Calculated properties

formula; symmetry; system; functional; remark; result
theta-Al2O3; C2/m; vacancy of Al next to a vacancy of O, charge +2, spin 3/2, on the Al site with 4 O at a mean 1.77 Å and the O site with 3 Al at a mean 1.83 Å, about Cs symmetry, nucleus: Al with 6 O at 1.85 to 2.02 Å, 1.91 Å from the atom with the most spin, mean of 2 alike; DD-PBE0 on HSE06 geometries; the ground state is unsure; "²⁷Al quadrupolar coupling constant 3.55 MHz; atomic spin population (Voronoi partitioning) -0.006 electrons"
gas-phase dissociative electron attachment e⁻ + SiMe2Cl2 → SiMeCl2⁻ + CH3; -; -; r²SCAN-D4//ωB97X-D3(BJ); not checked against measurements; reaction threshold energy from thermochemistry at 0 K 1.69 eV